crystal; space group; system; theory; frequency of the lowest Γ-point optical mode (negative values denote imaginary frequencies) [cm⁻¹]
ZnZr3C2; P63/mmc; -; PET-OMat-S (machine-learned potential); 30.14
Sr2Pd3ZnGe4; P-4m2; -; PBEsol; 40.62
Rb2GeH5F; I4mm; -; PBEsol; 70.37
NaTiSe₄; P2₁/c; +2% isotropic strain within the (010) plane; PBEsol; 30.53
CsLaSeTe; R3m; -; PBEsol; 51.70
Cu₄CdHgI₈; Amm2; -; PET-OMat-S (machine-learned potential); 24.88
AgSnCl₃; P1; -; MACE-MPA-0 (machine-learned potential); 37.40
Sc₃CoGa₃Ge₂; P6̄2m; -; MACE-MPA-0 (machine-learned potential); 104.5
Ta2NiAs; P21/m; -; MACE-MPA-0 (machine-learned potential); 71.69
Fe₂Co₃Mn₄; C2/m; -; SevenNet-0 (machine-learned potential); 90.62
Co₃Ru₂; P4/mmm; -; PBEsol; 77.39
Na₂MgH₄; I4/mmm; -; HSE06; 97.51